DFT results

Compound, Space group, Case, Functional, Result
Sc2AlGaN4, P2/m, "SL with (m, n) = (2, 2)", PBEsol, mean distance from Al to its 6 nearest neighbours 2.122 Å; mean distance from Ga to its 6 nearest neighbours 2.150 Å
TiWAl2Co2, Imm2, "SL with (m, n) = (1, 1)", PBE, mean distance from Al to its 6 nearest neighbours 2.427 Å